DFT results

Crystal; Symmetry; Functional; K0 [GPa]
ZrAl6; Fm-3m; PET-MAD-S 1.6 (machine-learned potential); 80
WAg12; Im-3; SevenNet-l3i5 (machine-learned potential); 78